perturbation theory (r2SCAN) predicts that monoclinic Cu2GeS3 has an electronic permittivity, as AMSET was given it of 11.5. perturbation theory (r2SCAN+U) gives Ag3Cu8AuO6 [P-1, triclinic] an electronic permittivity, as AMSET was given it of 7.1. r²SCAN gives NaCaHgBi [F-43m] (temperature: 300, carriers: holes, doping: 19) an electronic permittivity, as AMSET was given it of 26.8. perturbation theory (r2SCAN) predicts that PbBiTe4 [R-3m, rhombohedral] (temperature: 600, bands: hse06, carriers: holes, doping: 19) has an electronic permittivity, as AMSET was given it of 25.1. perturbation theory (r2SCAN) predicts that Sr3LaBi3 [C2, monoclinic] has an electronic permittivity, as AMSET was given it of 12.6. perturbation theory (r2SCAN) gives GeO2 [I41/amd] (temperature: 300, bands: hse06, carriers: electrons, doping: 19) an electronic permittivity, as AMSET was given it of 3.7. perturbation theory (r2SCAN) predicts that half-Heusler LuNiBi [F-43m] (temperature: 300, bands: hse06, carriers: holes, doping: 19) has an electronic permittivity, as AMSET was given it of 21.4. perturbation theory (r2SCAN) gives half-Heusler YPtSb (temperature: 900, bands: hse06, carriers: holes, doping: 19) an electronic permittivity, as AMSET was given it of 17.9. perturbation theory (r2SCAN) gives MgB4 [Pnma, orthorhombic] (temperature: 300, bands: hse06, carriers: electrons, doping: 19) an electronic permittivity, as AMSET was given it of 10.6. perturbation theory (r2SCAN) predicts that In2SnSe4 [P-3m1, trigonal] (temperature: 600, bands: hse06, carriers: holes, doping: 19) has an electronic permittivity, as AMSET was given it of 8.9. perturbation theory (r2SCAN) predicts that YPS [Pnma, orthorhombic] has an electronic permittivity, as AMSET was given it of 10.7. perturbation theory (r2SCAN) gives β-PtO2 [Pnnm] (temperature: 600, bands: hse06, carriers: electrons, doping: 21) an electronic permittivity, as AMSET was given it of 13.7. perturbation theory (r2SCAN) gives As2Te2Se [P2_1/c, monoclinic] (temperature: 600, bands: hse06, carriers: electrons, doping: 19) an electronic permittivity, as AMSET was given it of 12.8. perturbation theory (r2SCAN) predicts that SnAs2 [Pbam] (temperature: 900, bands: hse06, carriers: holes, doping: 19) has an electronic permittivity, as AMSET was given it of 14.4. perturbation theory (r2SCAN) gives Bi2TeS2 [R3m] (temperature: 900, bands: hse06, carriers: holes, doping: 19) an electronic permittivity, as AMSET was given it of 15.0. perturbation theory (r2SCAN) predicts that KAg3Sn4Ge3Si3As12 [R3, rhombohedral] (temperature: 300, bands: hse06, carriers: holes, doping: 19) has an electronic permittivity, as AMSET was given it of 15.0.